DFT results

Within r2SCAN, Y₃Cu₂Zn₉ (Immm, no. 71) is found to have a permittivity at 633 nm (ε1) of -11 and a permittivity at 633 nm (ε2) of 18.

Within r2SCAN, La₄AuGaO (Cmcm, no. 63) is found to have a permittivity at 633 nm (ε1) of -2.0 and a permittivity at 633 nm (ε2) of 17.

Within r2SCAN+rVV10, SrInAs (Pnma, no. 62) is found to have a permittivity at 633 nm (ε1) of 18 and a permittivity at 633 nm (ε2) of 10.

Within r2SCAN, Y2ReB6 (Pbam) is found to have a permittivity at 633 nm (ε1) of 11 and a permittivity at 633 nm (ε2) of 12.

Within r2SCAN, LaNiRhGaSn (P4/nmm) is found to have a permittivity at 633 nm (ε1) of -4.4 and a permittivity at 633 nm (ε2) of 18.

Within r2SCAN, La₂Mg₃Ni₂Al (Cm, no. 8) is found to have a permittivity at 633 nm (ε1) of -2.1 and a permittivity at 633 nm (ε2) of 26.

LaNi₄Rh (Cmmm, no. 65) was studied in r2SCAN, where its permittivity at 633 nm (ε1) equals -5.6 and its permittivity at 633 nm (ε2) equals 27.

Zr₆WGa₂ (P6̄2m, no. 189) was studied in r2SCAN, where its permittivity at 633 nm (ε1) equals 0.08 and its permittivity at 633 nm (ε2) equals 21.